| Compound | Symmetry | Method | Shear modulus μ [GPa] | Modulus of elasticity [GPa] |
|---|---|---|---|---|
| TaS2 | P63/mmc | r²SCAN | 25 | 61 |
| GaMgPd2 | Fm-3m | r²SCAN | 34 | 94 |
| Ni2O4Sn | Fd-3m | r2SCAN+U | 60 | 162 |
| chalcopyrite As2MgSn | - | r²SCAN | 25 | 65 |
| Ba2Sr3V3O13 | P-3 | r2SCAN+U | 34 | 88 |
| FeAl7(BAs4O16)(AsO4)5 | C2 | r2SCAN+U | 27 | 66 |
| C8TiV7 | Fm-3m | r²SCAN | 226 | 546 |
| MgMo2O6 | P4_2/mnm | r2SCAN+rVV10 | 102 | 259 |
| CN4Zr5 | P6_3/mmc | r²SCAN | 169 | 414 |
| Ba7CsIr12O38 | P1 | r²SCAN | 48 | 124 |
| Cl4Cs2Mg | I4/mmm | r²SCAN | 9 | 23 |
| FeCo2Be | Fm-3m | r²SCAN | 90 | 235 |
| O12Sm2Te3 | P-3m1 | r²SCAN | 57 | 146 |
| AsBFe | Cmcm | r²SCAN | 22 | 55 |
| Ag3TeBr | P213 | r2SCAN+rVV10 | 4 | 13 |
| Mn5Sb2Sn10V | F222 | r2SCAN+rVV10 | 37 | 93 |
| Mo3OS5 | Cmc2_1 | r²SCAN | 28 | 70 |
| Ca9Ge12In10O48 | F222 | r²SCAN | 56 | 146 |
| ErPt | Cmcm | r²SCAN | 37 | 100 |
| AcGe2 | I4_1/amd | r²SCAN | 20 | 54 |
| Re21Si3Ti5 | R3m | r²SCAN | 123 | 326 |
| RuSbSrZr2 | P4/nmm | r²SCAN | 32 | 84 |
| B3CsMg4N6 | P2_1/c | r²SCAN | 19 | 51 |
| Fe4O13Sr6 | Cmmm | r2SCAN+U | 75 | 189 |